{"compound": "monoclinic hafnium oxide", "space_group": "P21/c, #14", "system": "Si-C pair (SiHf–CO), charge +3, at a 3-fold site of O, C1 symmetry, local vibrational mode: the 2nd highest of 2, mainly a stretch of O-C", "method": "RPBE at r2SCAN's lattice", "remark": "its lab check passed, but had no case like this", "harmonic wavenumber [cm-1]": 1057}
{"compound": "amorphous InGaZnO4 with a low mass density of 5.24 g cm⁻³", "system": "O atom (bonded to 2 In and 1 Ga; 2.87 Å from the defect) at an O vacancy (charge 0; the missing O was bonded to 2 In and 1 Zn; nearest metals In at 1.8 Å, Zn at 2.1 Å, In at 2.5 Å, Ga at 3.1 Å and Ga at 3.6 Å)", "method": "r2SCAN", "remark": "not checked against measurements; a learned potential made the glass; with the core hole its sign may differ", "initial-state O 1s binding-energy shift (relative to its element's mean in the defect-free film) [eV]": 0.11, "initial-state O 1s binding-energy shift (relative to the same atom without the defect) [eV]": -0.11}
{"compound": "perovskite-type NaNbO3", "system": "stress-free, space group Cc, pseudocubic axes a ≤ b ≤ c", "method": "r2SCAN+rVV10", "remark": "not checked against measurements; functionals give different space groups; the cell is polar, so this may be a frozen ferroelectric's response", "ionic polarization from formal charges [μC/cm²]": 39.4}
{"compound": "polar orthorhombic (Pca21) ZrO2 with Ga on 3.12% of the cation sites and Nb on 3.12% of the cation sites", "system": "stress-free, one quasi-random Zr30GaNbO64 cell, single domain, axis 1 the long one and 3 along the polarization as counted from fluorite", "method": "r2SCAN+rVV10", "remark": "not checked against measurements", "elastic constant C44 [GPa]": 83, "elastic constant C55 [GPa]": 83, "elastic constant C66 [GPa]": 118}
{"compound": "an O vacancy near the interface of amorphous HfO2 on amorphous InGaZnO4", "system": "6.7 Å into the amorphous InGaZnO4 from interface 2, total charge 0, reaction: the O vacancy + H2 → 2 H on its cations", "method": "HISS", "remark": "one path at one site in one model; may include a change elsewhere in the stack; the reactants have a lower arrangement; not checked against measurements", "energy of the initial state relative to the neutral site alone and H2 in the gas [eV]": 0.70}
{"compound": "wurtzite AlN containing 27.1 at.% scandium relative to total cations", "system": "film orientation (0001), +1% biaxial strain, single quasi-random Al35Sc13N48 supercell, mono-domain", "method": "r2SCAN+rVV10", "clamped-ion piezoelectric constant e33 [C/m²]": -0.44, "internal-strain part of the piezoelectric constant e33 [C/m²]": 3.01, "clamped-ion elastic constant C33 [GPa]": 367}
{"compound": "amorphous In-Ga-Zn-O (In:Ga:Zn = 3:1:1)", "system": "O atom (neighbours Ga at 1.85 Å (which has 4 O), In at 2.09 Å (6 O), In at 2.10 Å (6 O)), pristine structure from quench run 1, 1 eV line broadening, absolute energy scale set by the measured peak of ZnO", "method": "r2SCAN with a full core hole", "remark": "such values missed their lab check; a learned potential made the glass", "onset of the O K-edge absorption (where the cross-section reaches 0.25 Mb) [eV]": 531.92, "centroid of the O K-edge absorption (over 528 to 548 eV) [eV]": 538.54, "peak energy of the O K-edge absorption (1st of 3 peaks) [eV]": 533.9, "peak energy of the O K-edge absorption (2nd of 3 peaks) [eV]": 538.9, "peak energy of the O K-edge absorption (3rd of 3 peaks) [eV]": 546.1}
{"compound": "the reaction PF2* → PF* + F* on Si-terminated MnP-type RhSi(011) (axes b < a < c)", "method": "optB88-vdW//rev-vdW-DF2", "remark": "the same calculation in rev-vdW-DF2 missed its lab check", "activation barrier from the adsorbed reactant [eV]": 0.27}
{"compound": "diamond (carbon)", "system": "substitutional Cu atom (CuC), RTA at 300 K, 1×10^20 uncharged defects per cm³, each with 3 unpaired electrons", "method": "PBEsol (partly with r2SCAN force constants) + T-matrix and Boltzmann transport", "remark": "the same calculation in r2SCAN missed its lab check; leaves out scattering by the defect's spin or reorientation; from a small supercell, whose images affect the defect strongly", "phonon frequency (below which 50% of the heat is carried) [THz]": 10, "phonon mean free path (below which 50% of the heat is carried) [nm]": 220}
{"compound": "a single Ti adatom on α-cristobalite SiO2(101) with 4.9 F per nm²", "system": "unreacted with the surface", "method": "rev-vdW-DF2", "remark": "the same calculation in r2SCAN+rVV10 missed its lab check; rests on an intact structure that is metastable against reacting with the surface", "binding energy against the free atom (positive if bound) [eV]": 0.28}
{"compound": "the gas-phase dissociative electron attachment e⁻ + CH2 → CH + H⁻", "method": "PBE0-D3(BJ)//ωB97X-D3(BJ)", "remark": "not checked against measurements", "thermochemical threshold energy at 0 K [eV]": 3.92}
{"compound": "disilicon dinitride oxide", "space_group": "Cmc21, #36", "system": "Si vacancy (VSi), net spin moment: 0 μB for charge -2, 1 μB for charge -3, metastable defect configuration for charge -3", "method": "HSE06 + one-dimensional multiphonon theory", "remark": "a lower electronic state was found; the carrier changes its orbital on the way; one vibration describes it poorly; from an extrapolated curve; the repulsion is overstated; depends on where the coupling is taken; such values missed their lab check badly, and real capture can be far faster", "direct multiphonon capture cross-section at 300 K (electron capture at charge -2) [cm²]": 1.1e-23, "direct multiphonon capture cross-section at 450 K (electron capture at charge -2) [cm²]": 1.3e-22, "direct multiphonon capture coefficient at 300 K (electron capture at charge -2) [cm³/s]": 1.8e-16, "activation energy of the capture cross-section near 300 K (electron capture at charge -2) [eV]": 0.17}
{"compound": "monolayer MoS2, with one top S in 16 missing", "system": "etch step SOCl2(g) → Cl (on 3 Mo) + SOCl (near the surface, with no covalent bond to it) (SOCl2 breaking its S-Cl bond), 1.40 nm² slab model", "method": "HSE06-D3(BJ)//r2SCAN+rVV10", "remark": "its k-points omit Γ, so the gap may be too wide; the path was followed in a higher electronic state", "computed gap of the thin slab with its surface states (with the products adsorbed) [eV]": 1.06}
{"compound": "an interstitial O2 molecule in amorphous In-Zn oxide (In:Zn = 2:1)", "system": "at a site beside a void where it rests at charge 0 as a triplet O2 molecule, with O bonded to Zn at 2.33 Å, and O bonded to Zn at 2.35 Å, Fermi level at the conduction band minimum, against O2 gas", "method": "DD-PBE0", "remark": "a learned potential made the glass; not checked against measurements, and a related check on crystals missed; without dispersion; one site in one model", "formation energy (charge 0) [eV]": 1.31}
{"compound": "Ruddlesden-Popper Sr3Ti2O7", "system": "(001) film at -0.5% biaxial strain, space group I4/mmm", "method": "r2SCAN+rVV10", "remark": "not checked against measurements", "computed band gap [eV]": 2.38}
{"compound": "a-Al2O3 functionalized with OH at 7.2 groups/nm²", "system": "O atom (bonded to C, and to Al of the surface) of intact adsorbed hexafluoroacetylacetone (enol), surface coverage 0.90 nm⁻²", "method": "PBEsol ΔSCF on r2SCAN+rVV10 geometries", "remark": "its lab check passed, but had no case like this; one small patch, and a learned potential made the glass; the surface is metastable, as it has a lower form", "core-level O 1s binding energy (from the vacuum level of the adsorbate-free surface, calibrated to one measured line) [eV]": 537.65, "core-level O 1s binding-energy shift (relative to the substrate's own line) [eV]": 1.61}
{"compound": "Hf0.5Zr0.5O2 in the orthorhombic Pbcn structure", "system": "zero pressure, one Hf16Zr16O64 SQS", "method": "r2SCAN+rVV10", "mean Bader charge of Hf [e]": 2.74, "mean Bader charge of Zr [e]": 2.71, "mean Bader charge of O [e]": -1.36}
{"compound": "2×1-reconstructed Si(100) with each dimer atom terminated by one H", "system": "reaction Si-H* + SiH2I2 → Si-SiH2I* + HI (ligand exchange on a hydrogen-ended surface), lateral cell area of 1.18 nm²", "method": "r2SCAN+rVV10", "zero-point correction to the activation barrier (from the adsorbed state) [eV]": -0.06, "zero-point correction to the transition-state energy (relative to the separated reactants) [eV]": -0.05, "zero-point correction to the adsorption energy before reaction [eV]": 0.01, "zero-point correction to the reaction energy (from the separated reactants to the separated products) [eV]": -0.08}
{"compound": "ZrBe2", "space_group": "P6/mmm, #191", "method": "HSE06", "remark": "not checked against measurements; the lattice has imaginary phonons at 295 K in one or more functionals", "product ρλ of resistivity and mean free path (constant mean free path, along a) [×10⁻¹⁶ Ω m²]": 12.0, "product ρλ of resistivity and mean free path (constant mean free path, along c) [×10⁻¹⁶ Ω m²]": 7.12, "product ρλ of resistivity and mean free path (constant mean free path, averaged over directions) [×10⁻¹⁶ Ω m²]": 9.76}
{"compound": "Si(CH3)3(OC(CF3)(CHC(CF3)(O))) on Ru(0001)", "method": "rev-vdW-DF2", "remark": "this method missed its lab check on binding energies", "harmonic free energy of adsorption at 10 Pa (200 °C) [eV]": -1.20, "harmonic free energy of adsorption at 10 Pa (300 °C) [eV]": -0.86, "harmonic free energy of adsorption at 10 Pa (400 °C) [eV]": -0.52}
{"compound": "gaseous CH2CCCCH2", "system": "10 Pa in N2 diluent (100 Pa)", "method": "unimolecular rate theory on ωB97M-V//PBE0-D3(BJ)", "remark": "this method missed its lab check on main-group rates; faster routes may be missing", "log10 of an upper bound on the total one-step unimolecular decomposition rate in s⁻¹ (100 °C)": -30.3, "log10 of an upper bound on the total one-step unimolecular decomposition rate in s⁻¹ (200 °C)": -20.2, "log10 of an upper bound on the total one-step unimolecular decomposition rate in s⁻¹ (300 °C)": -13.7, "log10 of an upper bound on the total one-step unimolecular decomposition rate in s⁻¹ (400 °C)": -9.0, "temperature at which an upper bound on the total one-step unimolecular decomposition rate reaches 0.01 s⁻¹ [°C]": 650}
{"compound": "gas-phase reaction GaCl(NH2)2 → Ga(NH2)2 + Cl", "method": "CCSD(T)//PBE0-D3(BJ)", "remark": "not checked against measurements", "bond dissociation enthalpy at 298 K [kJ/mol]": 442.9}
{"compound": "Si(OH)F2-NHSiH3 + H3PO4 reaction in water (Si–N bond breaking, silicon nitride cluster model)", "system": "3 extra explicit H2O, [etchant] = 1 M, associative pathway", "method": "ωB97M-V/SMD//B3LYP-D4", "remark": "this method missed its lab check; no saddle was found, so a constrained structure stands in for it", "Gibbs energy of the third transition state relative to the separated reactants (Si-N breaks, 25 °C) [kJ/mol]": 19.1}
{"compound": "gaseous SiH3(OMe)⁺", "system": "doublet, cation of: methoxysilane", "method": "ωB97X-D3(BJ)", "Si-H distance (center to ligand) [Å]": 1.474, "Si-O distance [Å]": 1.786, "smallest H-Si-H angle [degrees]": 116, "largest H-Si-H angle [degrees]": 117, "smallest H-Si-O angle [degrees]": 99, "largest H-Si-O angle [degrees]": 105}